Simulation summary

Calculations on tetragonal RuTiTaO6 [P42nm, #102] with WC yield a mean density of states in a window of roughly ±0.4 eV centred on E_F of 0.350 states/eV per atom, a spin polarization P close to the Fermi level of -58.49 % and a largest single-site spin moment (m_max) of 0.692 Bohr magnetons.
Calculations on Fe2Si [P-62m] (at 1.5 GPa) with mBEEF (remark: doubtful: it relaxed to a cell whose proportions differ from the given one's by over 8%) yield a magnetic moment per atom of 1.4 μB/atom.
With HSE06, we obtain for cubic Li9NO3 [Pm-3m, #221] a computed smallest direct gap of 4.486 eV and a 50th-percentile optical transition energy of 9.930 eV.
With r2SCAN+D3(BJ), we obtain for orthorhombic C18Br6 [Fdd2, #43] (at a pressure of 4.5 GPa) a lowest optical-branch frequency at the BZ center (negative for an imaginary mode) of 24.36 cm⁻¹.
Calculations on rhombohedral Ti2NiAl3 [R-3m, #166] (using the Hf2NiAl3 cell parameters) with PBEsol yield a mean density of states in a window of roughly ±0.2 eV centred on E_F of 1.125 states/eV per atom, a spin polarization P close to the Fermi level of 0.48 %, a Hill shear modulus of 77.31 GPa, a Hill Young's modulus E_H of 181.3 GPa, a C11 of 198.9 GPa and a C12 of 35.75 GPa.
Calculations on monoclinic C5H5Br5 [P21/c, #14] (at a pressure of 8 GPa) with PET-OMAD-S+D3(BJ) (machine-learned potential) yield a lowest optical-branch frequency at the BZ center (negative for an imaginary mode) of -85.23 cm⁻¹.
With AM05, we obtain for β-cristobalite-type GeO2 [I-42d] a computed band-gap energy of 3.8 eV. Measurements on GeO2 (amorphous) find an optical gap of 5.6 eV (absorption edge, fused glass).
With PET-OMat-S (machine-learned potential), we obtain for tetragonal Nb5Ag2 [I4/mmm, #139] a volume per atom of 18 Å³/atom.
Calculations on tetragonal Mn4Co5 [I4/mmm, #139] with PBEsol yield a compression modulus of 146 GPa.
Calculations on orthorhombic BaCuZn2 [Cmcm, #63] (+2% equibiaxial strain in (100)) with r2SCAN yield a volume per atom of 23 Å³/atom.
Calculations on Mg3VO4 [Cmmm] with TASK (remark: doubtful) yield an electron effective mass of 1.69 m0.
Calculations on YbPtAs [P-62m] (at 6 GPa) with r2SCAN-L yield a mean density of states in a window of roughly ±0.2 eV centred on E_F of 0.361 states/eV per atom.
With r2SCAN, we obtain for cubic ScCu7O12 [Im-3, #204] (+3% equibiaxial strain in (110)) a computed band-gap energy of 0.0 eV.
Calculations on ilmenite nickel titanate (+1% axial strain in the [0001] direction) with r2SCAN yield a largest single-site spin moment (m_max) of 1.646 Bohr magnetons, a strain-induced change in total energy of 0.642 meV per atom and a uniaxial tensile stress (negative in compression) of 2.271 GPa. Experiment gives unstrained NiTiO3 (trigonal, R-3) an ordered moment of 2.2 μB (for Ni, 4.2 K).
With HSE06, we obtain for EuGe2-type barium disilicide (-0.8% axial strain in the [11-20] direction) a mean density of states in a window of roughly ±0.2 eV centred on E_F of 0.207 states/eV per atom and an average band velocity magnitude at E_F of 6.724 10⁵ m/s.
With rev-vdW-DF2, we obtain for monoclinic Ti5S4Se6 [Cm, #8] (Cm-ordered, unlike-pair fraction 50%) a volume per atom of 20 Å³/atom.
With evGW0@PBEsol, we obtain for tetragonal Cs2PdHgBr6 [I4/mmm, #139] (-3% axial strain in the [100] direction) a computed band-gap energy of 2.5 eV.
Calculations on BAl6P2As5 [Imm2] with r2SCAN yield a longest Al bond length in the first coordination shell of 2.434 angstrom.
Calculations on monoclinic CsVSe2 [C2/c, #15] (magnetic moments reversed on every other (110) plane) with mBEEF yield a magnetic moment per atom of 0.0 μB/atom.
With PBEsol+SOC, we obtain for hexagonal NiCo6Ge [P-6m2, #187] (-1.5% equibiaxial strain in (0001)) a computed band-gap energy of 0.0 eV.
With HSE06, we obtain for orthorhombic FeC4O4 [Ibam, #72] (+1% axial strain in the [100] direction) a computed smallest direct gap of 3.107 eV.
Calculations on monoclinic Sc5Co [C2/m, #12] (-1% equibiaxial strain in (001)) with PBEsol yield a volume per atom of 20 Å³/atom.
With r2SCAN+SOC, we obtain for tetragonal HfRh4In2Si [P4/mmm, #123] (-1% equibiaxial strain in (001)) a volume per atom of 16 Å³/atom.
Calculations on tetragonal PbAl2S4 [I422, #97] with PET-MAD-S 1.6 (machine-learned potential) (remark: without LO-TO splitting) yield a top zone-centre optical mode of 515 cm⁻¹.